Zn13Al2 (space group R-3m), neutral Zn vacancy (6-fold site), 30-atom cell by DFT-HSE06 -> DOS within ~0.4 eV of E_F 0.308 states/eV per atom
Ti5Nb5Si6 (space group Cm), neutral Si vacancy (site 1 of 4), 48-atom cell by HSE12 -> DOS within ~0.4 eV of E_F 0.495 states/eV per atom
Nb3VN4 (space group P3m1), neutral Vac_Nb (site 3 of 3), 32-atom cell by DFT (LDA) -> DOS within ~0.4 eV of E_F 0.563 states/eV per atom
ordered Sn0.125Ge0.8125Si0.0625 (space group Cm), neutral Ge_i, 32-atom cell by HSEsol -> DOS within ~0.4 eV of E_F 0.083 states/eV per atom
SrPt3Si2 (space group P6/mmm), Sn_Si, 1 in 12 by DFT-HSE06 -> DOS within ~0.4 eV of E_F 0.398 states/eV per atom
Yb4Os7Ge6 (space group Im-3m), La_Yb, 1 in 8 by TASK -> DOS within ~0.4 eV of E_F 0.726 states/eV per atom
Hf2Zn3Ga (space group Pmm2), Au_Zn (next to 2 Ga and 1 Zn), 1 in 18 by DFT-HSE06 -> DOS within ~0.4 eV of E_F 0.364 states/eV per atom
RhPd3As8 (space group R-3) by DFT-r2SCAN -> DOS within ~0.4 eV of E_F 0.300 states/eV per atom